compound; case; method; mean bond length from Hf to hydroxide [Å]; mean bond length from Hf to water [Å]; mean number of hydrogen bonds donated to the outer waters; mean number of hydrogen bonds accepted from the outer waters
aqueous [Hf(OH)4(H2O)2]; octahedral, singlet; B3LYP-D4/C-PCM with 12 explicit outer waters; 2.052; 2.314; 7; 4.7